Crystal & Symmetry & Case & Theory & E_f [eV] \\
\hline
ZnAuZr2 & No. 139 & neutral zirconium self-interstitial, 32-atom supercell, referenced to the pure elements & MACE-MPA-0 (machine-learned potential) & 2.6 \\